DFT results

Sc(HCO2)3 (R-3c) by r2SCAN+rVV10 (remark: without LO-TO splitting) → maximum zone-center phonon frequency (no LO-TO splitting) 3060 cm^-1
α-tin monoxide (P4/nmm), T = 300 K by r2SCAN+rVV10 (remark: Its ground state's k-mesh showed a gap that its calculated bands lack, so these runs had an insulator's smearing and k-points, and their numbers may be far off) → median MFP of heat-carrying phonons 28 nm, median vg (heat carriers) 2.4 km s⁻¹, median heat-carrier lifetime 12 ps
InAl3Sb4 (P-43m), holes by r2SCAN + SOC (remark: The undoped crystal's own electrons and holes change the coefficient by 10 μV/K or more up to 10¹⁸ per cm³ at 900 K, and the second set's often at heavier doping and lower temperature too. Those values hang on the gap, and on giving electrons and holes the same relaxation time. r2SCAN usually makes a gap too narrow. HSE06 gives these bands a gap of 1.27 eV) → S (300 K, doping 1e+18 cm⁻³) 439 μV/K, S (300 K, doping 1e+19 cm⁻³) 246 μV/K, S (300 K, doping 1e+20 cm⁻³) 91 μV/K, S (300 K, doping 1e+21 cm⁻³) 29 μV/K
O3-sodium chromite (R-3m), T = 300 K by r2SCAN+U → frequency at which the normalised accumulated lattice thermal conductivity for 100 nm crystallites reaches 50% 181 cm^-1, frequency at which the normalised accumulated lattice thermal conductivity for 100 nm crystallites reaches 90% 320 cm^-1